According to r²SCAN+U+rVV10, NaMnBr3 (R-3) has an electron effective mass of 6.90 mₑ.

According to r²SCAN+U+rVV10, KBiVCl6 (P-31c) has an electron effective mass of 5.50 mₑ.

At the r²SCAN level, Ag2IrF6 (P4_2/mnm) shows an electron effective mass of 39.00 mₑ.

At the r²SCAN+rVV10 level, K5AuSb2 (R-3m) shows an electron effective mass of 0.80 mₑ.

According to r²SCAN+rVV10, C16H15NO5 (P2_1) has an electron effective mass of 6.50 mₑ.

According to r²SCAN, Ag3AsS4 (Pmn21) has an electron effective mass of 0.20 mₑ.

At the r²SCAN+rVV10 level, CaLaAgSe2S (Cmcm) shows an electron effective mass of 0.99 mₑ.

At the r²SCAN+rVV10 level, C6H8Cl2N4O8 (P21/c) shows an electron effective mass of 15.00 mₑ.

According to r²SCAN, Ca2GeAs2 (P2_1/c) has an electron effective mass of 0.48 mₑ.

At the r²SCAN+U+rVV10 level, BaMnBr5 (C2/c) shows an electron effective mass of 3.30 mₑ.

At the r²SCAN level, Cu2CmO4 (I4_1/a) shows an electron effective mass of 1.30 mₑ.

According to r²SCAN, NaZn2(SeO3)2(OH) (Pnma) has an electron effective mass of 1.40 mₑ.

At the r²SCAN level, YAg5Se4 (Immm) shows an electron effective mass of 0.07 mₑ.

According to r²SCAN, Rb3AgBe2F8 (P-3m1) has an electron effective mass of 0.75 mₑ.

At the r²SCAN+U level, Ba2MnTaO6 (I4/mmm) shows an electron effective mass of 0.54 mₑ.

At the r²SCAN level, YBiSn2O7 (Imma) shows an electron effective mass of 0.52 mₑ.